Formula & Case & Theory & Remark & Result \\
\hline
fully passivated Si(100)-2×1 with one OH on each dimer atom along one side of the row and one H on each along the other & band of the antisymmetric C-H stretch of CH3 bonded to N (the lower in wavenumber of 2 such; 4 modes per cell) at the reacting site after the step O-H* + Hf(NEtMe)4 → O-Hf(NEtMe)3* + HNEtMe, 1.2 nm² cell & r2SCAN+rVV10 & the product may have lower forms & mean bond length ⟨r⟩ of the stretching bonds 1.100 Å; Cartesian force constant of the bonded pair projected onto the bond axis 27.6 eV/Å² \\
alpha-cristobalite SiO$_2$ (101) surface carrying 4.9 × 10¹⁴ single silanols/cm² & band of the O-H stretch of weakly hydrogen-bonded OH bonded to Si (2 modes per cell) at the reacting site before the step O-HfCl3* + H2O → O-HfCl2(OH)* + HCl (earlier: HfCl4 binds at O-H and loses Cl as HCl), 1.6 nm² cell & rev-vdW-DF2 & - & mean bond length ⟨r⟩ of the stretching bonds 0.974 Å \\